Computed values

The etch step CH2F2(g) → CH2F (on 1 Sb) + F (on 1 Ga) (CH2F2 breaking its C-F bond) on clean GaSb(110) (1.58 nm² cell) was studied in r2SCAN+rVV10 (remark: its k-points omit Γ, so the gap may be too wide), where its calculated E_gap (thin slab, incl. surface states, before reaction) equals 1.33 eV, its calculated E_gap (thin slab, incl. surface states, TS) equals 1.31 eV and its calculated energy gap Eg of the thin slab with its surface states after reaction, before product desorption equals 1.26 eV.
the gas-phase reaction MoHCl4 + H2 → MoH2Cl3 + HCl was studied in transition-state theory with Eckart tunneling on r2SCAN-D4//ωB97X-D3(BJ) (remark: the same calculation in ωB97M-V missed its lab check on rates; a lower saddle may exist), where its log10 k at 100 °C (high-pressure limit, k in cm³ molecule⁻¹ s⁻¹) equals -24.5, its log10 k at 200 °C (high-pressure limit, k in cm³ molecule⁻¹ s⁻¹) equals -21.8, its log10 k at 300 °C (high-pressure limit, k in cm³ molecule⁻¹ s⁻¹) equals -20.1 and its log10 k at 400 °C (high-pressure limit, k in cm³ molecule⁻¹ s⁻¹) equals -18.9.
In-Ga-Zn oxide (amorphous, 2:1:3 metal atomic ratio) (defect-free) was studied in HSE06 on r2SCAN geometries (remark: such values missed their lab check; a learned potential made the glass), where its ¹⁷O C_Q magnitude averaged over sites and over 7 quenched models equals 3.25 MHz, its smallest site-averaged ¹⁷O C_Q magnitude among 7 quenched models equals 3.01 MHz, its mean ¹⁷O QCC magnitude (C_Q, highest of 7 quenched configurations) equals 3.35 MHz, its 1σ quench-to-quench scatter of the mean absolute C_Q of ¹⁷O (7 quenched samples) equals 0.12 MHz, its average absolute ⁶⁷Zn quadrupole coupling constant C_Q over 7 quenched models equals 21.8 MHz and its mean size of the quadrupole coupling C_Q of ⁶⁷Zn, lowest of 7 quenched samples equals 19.5 MHz.
Within optB88-vdW//rev-vdW-DF2, CHOH* on Br-precovered Mo(321), 6.3 Br nm⁻² (1.11 nm² cell) (remark: the same calculation in rev-vdW-DF2 missed its lab check on clean surfaces) is found to have a formation energy relative to CH4(g), H2O(g) and H2(g) of 1.27 eV and a coverage-induced change in adsorption energy from the clean surface (positive if weaker) of 0.34 eV.
The band of the rock of CH2 bonded to two C (the higher in wavenumber of 2 such; one mode per cell) at the reacting site after the step Ru(chd)(CO)3 → Ru(chd)(CO)2* + CO (chd = 1,3-cyclohexadiene) on hydroxylated α-Al2O3(0001) surface with 15.3 bridging OH groups per nm² (1.4 nm² cell) was studied in rev-vdW-DF2 (remark: such values missed their lab check in r2SCAN+rVV10; the product may have lower forms), where its wave number (harmonic) equals 1015 cm⁻¹.
Within HSE06-D3(BJ)//r2SCAN+rVV10, the etch step (*Ge)2Ge(OH)2 + H2O(g) + NH3(g) → (*Ge)Ge(OH)3 + *GeH + NH3(g) (H2O breaking the Ge-Ge back bond, with NH3 as the proton's relay; once the site has reacted with 1 H2O) on H-terminated Ge(100)-(2×1) (one H per dimer atom) (1.28 nm² cell) (remark: r2SCAN+rVV10 missed its lab check on barriers; a barrierless path may exist; a higher saddle may lie on the way; the saddle covers only a later part of the step) is found to have an activation energy Ea with respect to the adsorbed reactant state of 1.80 eV and a TS energy relative to isolated reactants of 0.79 eV.
CH3C(=NCH3)NHCH3* → CH3C(NCH3)2* + H* over Al/Ru-terminated RuAl (110) (HMe-amd: N,N'-dimethylacetamidine, Me-amd: N,N'-dimethylacetamidinate) was studied in optB88-vdW//rev-vdW-DF2 (remark: not checked against measurements), where its reaction energy E_rxn, non-interacting separate adsorbates equals -0.34 eV.
The reaction Zr-O-H* + LaCp3 → Zr-O-La(C5H5)2* + CpH (next cycle's ligand exchange; following O-H* + ZrCl4 → O-ZrCl3* + HCl and then O-ZrCl3* + H2O → O-ZrCl2(OH)* + HCl and then O-ZrCl2(OH)* + H2O → O-ZrCl(OH)2* + HCl and then O-ZrCl(OH)2* + H2O → O-Zr(OH)3* + HCl; the grafted Zr is bonded to one O and one OH of the surface) on α-cristobalite SiO2(101) with a single-silanol density of 4.9 nm⁻² (1.63 nm² cell) was studied in r2SCAN+rVV10, where its final length of the La-O bond formed in the reaction equals 2.27 Å.